| Compound | Symmetry | Theory | Remark | Formation energy [eV per atom] | expt. |
|---|---|---|---|---|---|
| monoclinic Ti₃Zn₆Si₂Ge | No. 12 | r2SCAN+D3(BJ)-ATM | - | -0.34 | - |
| tetragonal NbCoIrSi₂ | No. 119 | PET-OMat-S (machine-learned potential) | - | -0.53 | - |
| Sc2NiAs | Amm2 | r²SCAN | - | -1.02 | - |
| monoclinic Sc₄SiGe₃ | No. 8 | rSCAN | doubtful: it includes the strain energy of another functional's geometry | -0.90 | - |
| monoclinic Pd₄AuIn | No. 12 | GGA-PBEsol | - | -0.33 | - |
| orthorhombic BaCuAs₂ | No. 63 | GGA-PBEsol | - | -0.67 | - |
| SnBrI3 | P21 | PET-OMAD-S+D3(BJ) (machine-learned potential) | - | -0.75 | - |
| AgYSSe | R3m | RPA@r2SCAN | - | -1.50 | - |
| trigonal Mg₂Cd₃HgTe₆ | No. 156 | r²SCAN | - | -0.67 | - |
| monoclinic MgCd₃Te₂SSe | No. 6 | r²SCAN | - | -0.82 | - |
| hexagonal Ti₆InSb₂ | No. 189 | vdW-DF-C09 | doubtful: it includes the strain energy of another functional's geometry | -0.28 | - |
| BeMgGe2As4 | I-42m | HSE | - | -0.26 | - |
| orthorhombic CdSiPBi | No. 24 | WC | doubtful: it includes the strain energy of another functional's geometry | 0.10 | - |
| orthorhombic lanthanum orthoniobate (LaNbO₄) | No. 36 | GGA-PBEsol | - | -3.18 | - |
| rhombohedral Sr₂AuO₂Cl | No. 166 | LDA | doubtful: it includes the strain energy of another functional's geometry | -2.33 | - |
| In2GaAl2Sb5 | I-4m2 | GGA-PBEsol | - | -0.09 | - |
| tetragonal LaCuN | No. 129 | optPBE-vdW | - | -0.85 | - |
| trigonal Sr₂SCl₂ | No. 164 | RPA@r2SCAN | - | -2.68 | - |
| rhombohedral dibismuth tritelluride (Bi₂Te₃) | No. 160 | LDA | doubtful: it includes the strain energy of another functional's geometry | -0.18 | Bi2Te3 (R-3m): formation enthalpy -78.24 kJ/mol (298 K) |
| orthorhombic Au₆LiAg | No. 65 | r2SCAN+D3(BJ)-ATM | - | -0.21 | - |
| monoclinic Ac₄AsPH₄Br₂ | No. 12 | LDA | - | -1.38 | - |
| tetragonal Mg₃IrAu₂ | No. 123 | HSE | doubtful: it includes the strain energy of another functional's geometry | -0.53 | - |
| hexagonal HfPtAl | No. 194 | r²SCAN | - | -0.99 | - |
| monoclinic Sn₂TeSe₅S | No. 8 | MS0 | doubtful: it includes the strain energy of another functional's geometry | -0.22 | - |
| Mg3Sc4Cu | P4/mmm | GGA-PBEsol | - | -0.08 | - |
| monoclinic Cd₃HgZn₂Te₃Se₃ | No. 8 | r2SCAN+SOC | - | -0.58 | - |
| trigonal CaSn₂Se₃ | No. 164 | RPA@r2SCAN | - | -1.00 | - |
| cubic MgZn₃Se₄ | No. 215 | LDA | - | -0.80 | - |
| orthorhombic CoPt₂Cu₃ | No. 63 | HSE | doubtful | -0.19 | - |
| tetragonal CuGa₃P₂Te₂ | No. 115 | SG4 | - | -0.25 | - |
| monoclinic Ti₂CrMn₂Fe | No. 12 | GGA-PBEsol | - | -0.28 | - |
| ZrPtNiGa | P-6m2 | HSE | - | -0.91 | - |